Computed values

the bimolecular gas-phase abstraction step GeH$_{3}$ + Ta(CH$_{3}$)$_{3}$Cl$_{2}$ → GeH$_{3}$Cl + Ta(CH$_{3}$)$_{3}$Cl was studied in CCSD(T)//ωB97X-D3(BJ) (remark: the same calculation in ωB97M-V missed its lab check on transition metals' reaction enthalpies; strong spin-orbit coupling is left out), where its reaction enthalpy at 298 K equals 21.0 kJ/mol.

C on N's site in wurtzite AlN [P63mc] (neutral, 1 unpaired electron) was studied in r²SCAN + T-matrix (remark: not checked against measurements; leaves out scattering by the defect's spin or reorientation), where its lowest resonant phonon-scattering frequency (sharp or broad, from the scattering phase shifts) equals 3.7 THz.

the wet-etch step in which aqueous HCl breaks the In-O bond of In(OH)$_{2}$(H$_{2}$O)-OZn(OH)(H$_{2}$O)$_{2}$ (cluster model of an IGZO- or ITO-type oxide of In, Ga, Zn or Sn) (3 further explicit waters, etchant at 1 mol/L, its parts already together, a path on which the metal first binds the new group) was studied in ωB97M-V/SMD//B3LYP-D4 (remark: this method missed its lab check; the metal has fewer neighbors than in many solids, so may react far more easily than its film; the metal may hold too few waters; ωB97M-V's barriers on metals are below measured ones; forms with a further bridge, which can be much lower, were left out), where its Gibbs energy barrier at 25 °C (largest rise from the reactants or any minimum reached first) equals 34.3 kJ/mol and its log10 of the Eyring rate per bond in s⁻¹ (25 °C, 1 mol/L of preassociated etchant) equals 6.8.

Within optB88-vdW//rev-vdW-DF2, the reaction Ru(dmpd)2* → Ru(CH3C(CH)CHC(CH2)CH3)(dmpd)* + H* on Ru(0001) precovered with 5.0 O per nm² (1.59 nm² cell, dmpd: 2,4-dimethylpentadienyl) (remark: the same calculation in rev-vdW-DF2 missed its lab check on clean surfaces' barriers; any barrier to entering the layer is left out) is found to have an energy of the transition state relative to the gas-phase reactant of -0.94 eV.